DFT results

PBEsol+DMFT at 600 K run on ZnCoFe4O8 (F-43m, No. 216), double counting: following, kelvin: 600 finished: magnetic-ion contribution to the states at the poorer edge of the DMFT gap (0 if there is no gap or a wide band sets it) = 39 %
r²SCAN+DMFT at 600 K run on Ba3Ru2O7 (I4/mmm, No. 139), double counting: following, kelvin: 600 finished: magnetic-ion contribution to the states at the poorer edge of the DMFT gap (0 if there is no gap or a wide band sets it) = 0.00 %
r²SCAN+DMFT at 600 K with a fixed double counting run on Ba5Cr5O14 (P-3m1), double counting: fixed, kelvin: 600 finished: magnetic-ion contribution to the states at the poorer edge of the DMFT gap (0 if there is no gap or a wide band sets it) = 0.00 %
PBEsol+DMFT at 600 K with a fixed double counting run on delafossite CuFeO2 (R-3m), double counting: fixed, kelvin: 600 finished: magnetic-ion contribution to the states at the poorer edge of the DMFT gap (0 if there is no gap or a wide band sets it) = 0.00 %
PBEsol+DMFT at 600 K run on Y2MnFeO6 (P2_1/c, No. 14), double counting: following, kelvin: 600 finished: magnetic-ion contribution to the states at the poorer edge of the DMFT gap (0 if there is no gap or a wide band sets it) = 48 %